At the PBEsol ΔSCF on r²SCAN geometries level, the Ga vacancy next to the H interstitial (V_Ga–H_i) in InGaZnO4 (P2/m, monoclinic) (Ga and Zn ordered in rows, charge -2, atom: O with 1 H at 0.99 Å, 2 Zn at 2.01 Å and 1 Ga at 2.14 Å, 1.0 Å from the defect) (remark: such values missed their lab check) shows an O 1s core-level shift relative to the same site in the perfect crystal of 0.55 eV and an O 1s XPS chemical shift vs. the mean of all oxygen sites in the defect-free crystal of 0.65 eV.